First-principles data

| Compound | Symmetry | Case | Method | Result |
|---|---|---|---|---|
| InGaP2 | Pmn21 | Hg substituting for Ga, 1 in 8 | r2SCAN meta-GGA | lattice parameter a 4.025 angstrom; b-axis lattice constant 8.074 angstrom; c-axis lattice parameter 5.696 angstrom; average of the 4 shortest interatomic distances from the doping site 2.527 angstrom; volume change per atom 1.205 % |
| SnSi7 | P3m1, #156 | Al replacing Sn, 1 out of 4 | DFT (PBEsol) | lattice parameter a 3.885 angstrom; c-axis lattice parameter 13.04 angstrom; average of the 4 shortest interatomic distances from the doping site 2.411 angstrom; volume change per atom -1.210 % |